Within RPBE//rev-vdW-DF2, the decomposition SiCl2I2* → SiClI2* + Cl* over MnP-structured RhSi (011), Si termination, axes b < a < c (remark: a reactant or product has no intact minimum; further bonds break past the saddle; the reactant is unbound in this method, so this means little) is found to have an activation barrier relative to the adsorbed reactant of 0.35 eV. Within PBEsol, a (110) superlattice of rutile TiO2 and GeO2 (3 and 1 cation planes in turn, stress-free, space group Pmmm, the ideal rutile cell's axes a ≤ b, single domain at 0 K and fixed strain) (remark: the same calculation in r2SCAN+rVV10 missed its lab check; undoped rutile TiO2 comes out much too soft) is found to have a minimum eigenvalue of the total (electronic + ionic) dielectric tensor of 56.6, an intermediate principal value of the static permittivity tensor of 128 and a largest principal component of the total (electronic + ionic) static dielectric tensor of 760. Ge (No. 227) ((111)[11-2] shear superimposed on a constant hydrostatic tensile stress of 2 GPa, other stress components relaxed, stress and strain relative to the hydrostatic state) was studied in r2SCAN, where its strain normal to the shear plane at 21% shear strain equals 0.5 %, its strain normal to the shear plane at 24.5% shear strain equals 0.6 %, its strain normal to the shear plane at 28% shear strain equals 0.4 %, its strain normal to the shear plane at 31.5% shear strain equals 0.2 %, its strain normal to the shear plane at 35% shear strain equals 0.1 % and its strain normal to the shear plane at 38.5% shear strain equals -0.1 %. the gas-phase dissociation WCp(CO)(NO)⁺ → W(CO)(NO) + Cp⁺ was studied in ωB97M-V//ωB97X-D3(BJ) (remark: not checked against measurements; the double hybrid and the other functionals disagree), where its dissociation energy D_0 equals 6.52 eV.